DFT results

sapphire (alumina), defect pair of La at the Al position and interstitial O, charge +2, spin 1, about C1 symmetry, nucleus: Al with 5 O at 1.78 to 2.02 Å, 2.26 Å from the atom with the most spin by r2SCAN on HSE06 geometries -> quadrupole coupling eQVzz/h of ²⁷Al -8.42 MHz, net spin on the atom (in its Voronoi cell) -0.004 electrons
wurtzite AlN (P63mc), Sc on Al's site next to Ti on Al's site, charge -1, spin 1, about Cs symmetry, nucleus: Al with 4 N at 1.84 to 1.90 Å, 3.16 Å from the atom with the most spin, mean of 2 alike by PBEsol on HSE06 geometries -> quadrupole coupling eQVzz/h of ²⁷Al -3.23 MHz, net spin on the atom (in its Voronoi cell) 0.008 electrons